Computed values

DFT-r2SCAN run on ordered Hf₀.₅Zr₀.₅O₂ (P-1), substitutional rhodium impurity at the hafnium site, ordered alloy finished: nearest-neighbour Rh–O distance, charge state +2 = 1.87 Å, Rh dopant offset from the lattice site at q = +2 = 0.24 Å, nearest-neighbour Rh–O distance, charge state -1 = 1.99 Å, Rh dopant offset from the lattice site at q = -1 = 0.29 Å, nearest-neighbour Rh–O distance, charge state -3 = 1.99 Å, Rh dopant offset from the lattice site at q = -3 = 0.89 Å